crystal, symmetry, functional, result
Au2AgSn, Pmmn, r²SCAN, "plasma frequency ω_p 5.97 eV; square root of the mean-square Fermi velocity 9.99 ×10⁵ m/s; product of electrical resistivity ρ and carrier mean free path λ 14.6 ×10⁻¹⁶ Ω m²; smallest intraband plasma frequency 5.54 eV; ω_p,max 6.29 eV; resistivity–mean free path product along the best axis 13.8 ×10⁻¹⁶ Ω m²"
Cs2SnS14, P2_1/c, r2SCAN+rVV10, mean atoms-in-molecules (AIM) basin volume for Cs 37.9 Å3; mean atoms-in-molecules (AIM) basin volume for Sn 16.0 Å3; mean atoms-in-molecules (AIM) basin volume for S 26.8 Å3
C14H24CuN2O10S4, P-1, r2SCAN+rVV10, net magnetic moment μ 0.02 Bohr magnetons per atom
Mg3Ag2Zn4, C2/m, r²SCAN, silver 4d density of states at the Fermi energy per eV per silver atom 0.026; zinc 3d density of states at the Fermi energy per eV per zinc atom 0.004
N2H3I3, P2_1/m, r2SCAN with spin–orbit coupling, SOC-induced valence-band spin splitting 0.00 meV; linear spin-splitting coefficient for holes 0.00 eV Å; CB spin splitting 0.00 meV; linear spin-splitting coefficient of the conduction band 0.00 eV Å
BaSrNF, R3m, r2SCAN with spin–orbit coupling, SOC-induced valence-band spin splitting 76 meV; CB spin splitting 0.00 meV; linear spin-splitting coefficient of the conduction band 0.14 eV Å
CoRhP, P4/nmm, r²SCAN, electric field gradient (EFG) V_zz at phosphorus nuclei -2.49 ×10²¹ V/m²; η of the EFG at P 0.00
ZrNi9Zn2, P4/mmm, r²SCAN, E_f -0.21 eV per atom
CaCo2Si2, I4/mmm, r²SCAN, mean atoms-in-molecules (AIM) basin volume for Ca 12.3 Å3; mean atoms-in-molecules (AIM) basin volume for Co 14.4 Å3; mean atoms-in-molecules (AIM) basin volume for Si 16.4 Å3
Rh3PdAl4, P4/mmm, r²SCAN, absorptive part of the interband relative permittivity at 0.5 eV 47; absorptive part of the interband relative permittivity at 0.75 eV 50; absorptive part of the interband relative permittivity at 1 eV 34; absorptive part of the interband relative permittivity at 1.25 eV 19; absorptive part of the interband relative permittivity at 1.5 eV 15; absorptive part of the interband relative permittivity at 2 eV 11
MgMn4S8, R-3m, r²SCAN, manganese 3d density of states at the Fermi energy per eV per manganese atom 0.29; sulfur 3p density of states at the Fermi energy per eV per sulfur atom 0.20
FeIrSi, Pnma, r²SCAN, mean atomic volume 12.7 Å^3/atom